Simulation summary

We ran r²SCAN on a freestanding 3.13 nm (001) film of tetragonal MoSi2 [I4/mmm] (24 atomic layers, both faces Si-terminated and cut 1.29 Å above the next Mo layer) (remark: not checked against measurements) and found that its excess energy with respect to bulk at 0 K is 0.132 eV per atom and its effective surface energy γ_eff at 0 K (excess energy per nominal area) is 2.46 J/m². We ran PBEsol on rescaled r2SCAN geometries on a freestanding 3.03 nm (111) film of cubic IrAl [Pm-3m] (35 atomic layers, both faces Al-terminated) (remark: not checked against measurements) and found that its excess energy with respect to bulk at 0 K with metallic aluminum as the reference for surplus atoms is 0.080 eV per atom and its excess energy per unit nominal surface area at 0 K with metallic aluminum as the reference for surplus atoms is 1.44 J/m². When a free-standing 0.62 nm thick (110) film of CoSi [P213] (12 atomic layers, both faces Si-terminated and cut 0.58 Å above the next Co/Si layer) is calculated with PBEsol on rescaled r2SCAN geometries (remark: not checked against measurements), the excess energy with respect to bulk at 0 K is 0.504 eV per atom and the effective surface energy γ_eff at 0 K (excess energy per nominal area) is 2.38 J/m². We ran r²SCAN on a freestanding 3.08 nm (100) film of cubic Ag [Fm-3m] (15 atomic layers) (remark: not checked against measurements) and found that its excess energy with respect to bulk at 0 K is 0.070 eV per atom and its effective surface energy γ_eff at 0 K (excess energy per nominal area) is 1.00 J/m². When a free-standing [111] nanowire (d = 0.95 nm) of cubic Al [Fm-3m] (31 atoms per repeat) is calculated with RPBE on rescaled r2SCAN geometries (remark: not checked against measurements), the excess energy with respect to bulk at 0 K is 0.412 eV per atom and the effective surface energy γ_eff at 0 K (excess energy per nominal area) is 0.95 J/m². When a freestanding 3 nm (111) film of cubic Mo [Im-3m] (33 atomic layers) is calculated with RPBE on rescaled r2SCAN geometries (remark: not checked against measurements), the excess energy with respect to bulk at 0 K is 0.186 eV per atom and the effective surface energy γ_eff at 0 K (excess energy per nominal area) is 2.81 J/m². When a free-standing [110] nanowire (d = 1.02 nm) of cubic NiSi2 [Fm-3m] (24 atoms per repeat, as Ni8Si16) is calculated with PBEsol on rescaled r2SCAN geometries (remark: not checked against measurements), the excess energy with respect to bulk at 0 K is 0.509 eV per atom and the effective surface energy γ_eff at 0 K (excess energy per nominal area) is 1.60 J/m². We ran r²SCAN on a free-standing [0001] nanowire (d = 0.96 nm) of hexagonal MoP [P-6m2] (16 atoms per repeat, as Mo8P8) (remark: not checked against measurements; magnetic here, unlike the bulk, perhaps spuriously) and found that its excess energy with respect to bulk at 0 K is 0.862 eV per atom and its effective surface energy γ_eff at 0 K (excess energy per nominal area) is 2.30 J/m². When a free-standing [100] nanowire (d = 0.74 nm) of orthorhombic PtSi [Pnma] (16 atoms per repeat, as Pt8Si8) is calculated with PBEsol on rescaled r2SCAN geometries (remark: not checked against measurements; partly reconstructed from the ideal cut), the excess energy with respect to bulk at 0 K is 0.845 eV per atom and the effective surface energy γ_eff at 0 K (excess energy per nominal area) is 1.67 J/m². We ran RPBE on rescaled r2SCAN geometries on a freestanding 0.44 nm (100) film of orthorhombic Ru2Si [Pnma] (10 atomic layers, both faces Ru-terminated and cut 0.18 Å above the next Si layer) (remark: not checked against measurements) and found that its formation energy per atom relative to the bulk compound at 0 K (chemical potential of excess atoms taken from silicon in the diamond structure) is 0.640 eV per atom and its excess energy normalized by nominal surface area (T = 0 K, extra atoms referred to diamond-phase Si) is 1.69 J/m². We ran GGA-PBEsol on a free-standing 0.98 nm diameter [110] nanowire of Pt [Fm-3m] (14 atoms per repeat) (remark: not checked against measurements) and found that its excess energy with respect to bulk at 0 K is 0.822 eV per atom and its effective surface energy γ_eff at 0 K (excess energy per nominal area) is 2.15 J/m². We ran RPBE on rescaled r2SCAN geometries on a free-standing [110] nanowire (d = 0.82 nm) of cubic Ir [Fm-3m] (10 atoms per repeat) (remark: not checked against measurements) and found that its excess energy with respect to bulk at 0 K is 1.184 eV per atom and its effective surface energy γ_eff at 0 K (excess energy per nominal area) is 2.66 J/m². When a free-standing [111] nanowire (d = 1.49 nm) of cubic NiAl [Pm-3m] (74 atoms per repeat, as Al37Ni37) is calculated with r²SCAN (remark: not checked against measurements), the excess energy with respect to bulk at 0 K is 0.396 eV per atom and the effective surface energy γ_eff at 0 K (excess energy per nominal area) is 2.02 J/m². We ran PBEsol on rescaled r2SCAN geometries on a free-standing [2-1-10] nanowire (d = 0.44 nm) of hexagonal Os [P6_3/mmc] (3 atoms per repeat) (remark: not checked against measurements) and found that its excess energy with respect to bulk at 0 K is 3.375 eV per atom and its effective surface energy γ_eff at 0 K (excess energy per nominal area) is 4.29 J/m². We ran RPBE on rescaled r2SCAN geometries on a free-standing 0.84 nm thick (0001) film of VSi2 [P6222] (4 atomic layers) (remark: not checked against measurements) and found that its excess energy with respect to bulk at 0 K is 0.365 eV per atom and its effective surface energy γ_eff at 0 K (excess energy per nominal area) is 1.93 J/m². When a freestanding 3.93 nm (100) film of cubic Cu [Fm-3m] (22 atomic layers) is calculated with PBEsol on rescaled r2SCAN geometries (remark: not checked against measurements), the excess energy with respect to bulk at 0 K is 0.064 eV per atom and the effective surface energy γ_eff at 0 K (excess energy per nominal area) is 1.77 J/m². We ran r²SCAN on a free-standing 1.88 nm thick (110) film of Al3Sc [Pm-3m] (13 atomic layers, both faces Al-terminated) (remark: not checked against measurements) and found that its excess energy with respect to bulk at 0 K with metallic aluminum as the reference for surplus atoms is 0.154 eV per atom and its excess energy per unit nominal surface area at 0 K with metallic aluminum as the reference for surplus atoms is 1.36 J/m². When a free-standing 0.5 nm thick (111) film of TiSi2 [Fddd] (with a the shortest axis and c the longest, 8 atomic layers, both faces Si-terminated and cut 0.28 Å above the next Si layer) is calculated with RPBE on rescaled r2SCAN geometries (remark: not checked against measurements; partly reconstructed from the ideal cut), the formation energy per atom relative to the bulk compound at 0 K (chemical potential of excess atoms taken from silicon in the diamond structure) is 0.547 eV per atom and the excess energy normalized by nominal surface area (T = 0 K, extra atoms referred to diamond-phase Si) is 1.52 J/m². When a freestanding 1.16 nm (100) film of tetragonal TaP [I4_1md] (7 atomic layers) is calculated with RPBE on rescaled r2SCAN geometries (remark: not checked against measurements), the excess energy with respect to bulk at 0 K is 0.438 eV per atom and the effective surface energy γ_eff at 0 K (excess energy per nominal area) is 2.55 J/m². When a freestanding 0.19 nm (100) film of cubic Rh [Fm-3m] (1 atomic layer) is calculated with PBEsol on rescaled r2SCAN geometries (remark: not checked against measurements), the excess energy with respect to bulk at 0 K is 2.674 eV per atom and the effective surface energy γ_eff at 0 K (excess energy per nominal area) is 3.00 J/m². When a free-standing [110] nanowire (d = 1.83 nm) of cubic RhAl [Pm-3m] (84 atoms per repeat, as Al42Rh42) is calculated with r²SCAN (remark: not checked against measurements), the excess energy with respect to bulk at 0 K is 0.452 eV per atom and the effective surface energy γ_eff at 0 K (excess energy per nominal area) is 2.51 J/m². When a free-standing 0.44 nm diameter [0001] nanowire of TaN [P-6m2] (4 atoms per repeat, as Ta2N2) is calculated with RPBE on rescaled r2SCAN geometries (remark: not checked against measurements), the excess energy with respect to bulk at 0 K is 1.866 eV per atom and the effective surface energy γ_eff at 0 K (excess energy per nominal area) is 2.97 J/m². When a free-standing 2.99 nm thick (0001) film of Ru [P63/mmc] (14 atomic layers) is calculated with PBEsol on rescaled r2SCAN geometries (remark: not checked against measurements), the excess energy with respect to bulk at 0 K is 0.170 eV per atom and the effective surface energy γ_eff at 0 K (excess energy per nominal area) is 3.04 J/m². We ran PBEsol on rescaled r2SCAN geometries on a freestanding 1.75 nm (110) film of cubic Au [Fm-3m] (12 atomic layers) (remark: not checked against measurements) and found that its excess energy with respect to bulk at 0 K is 0.151 eV per atom and its effective surface energy γ_eff at 0 K (excess energy per nominal area) is 1.23 J/m².